First-principles data

DFT-HSE06 predicts that RuNiSi$_{2}$ (#4) (uniaxial strain ε = +1% along [010]) (remark: doubtful: the gap is so narrow that the bands may be crossed or inverted) has a theoretical band-gap energy of 0.12 eV.

DFT-PBE predicts that GeNiSi (#216) (biaxially strained by -2% in the (001) plane) has a theoretical band-gap energy of 0.00 eV.

HSE06@PBE gives BaH$_{2}$ (#62) a theoretical band-gap energy of 3.67 eV.

GW (G₀W₀@PBE) gives WMoO$_{6}$ (#6) a theoretical band-gap energy of 2.81 eV.

DFT-HSE06 predicts that ZnO (F-43m) has a theoretical band-gap energy of 2.30 eV. Experimentally, ZnO (F-43m) has a band gap of 3.27 eV (zinc blende).

DFT-r2SCAN gives In$_{3}$Al$_{2}$As$_{5}$ (#8) a theoretical band-gap energy of 0.93 eV.

HSE06@PBE gives Ge$_{13}$Si$_{3}$ (#8) (uniaxial strain ε = -0.5% along [010]) a theoretical band-gap energy of 0.74 eV.

MS2 gives In$_{2}$GaAlO$_{6}$ (#187) (biaxially strained by +1.2% in the (0001) plane) a theoretical band-gap energy of 1.96 eV.